With r²SCAN, we obtain for SZr (P4/nmm) (at a temperature of 600 K) a Λ_median of heat-carrying phonons of 3.8 nm, a v_median of heat-carrying phonons of 2.8 km s⁻¹ and a thermal-conductivity-weighted median phonon lifetime of 1.3 ps.
With r²SCAN+U, we obtain for BBiNi2O10P2 (P21/m) (at a temperature of 600 K) a Λ_median of heat-carrying phonons of 14 nm, a v_median of heat-carrying phonons of 3.0 km s⁻¹ and a thermal-conductivity-weighted median phonon lifetime of 4.7 ps.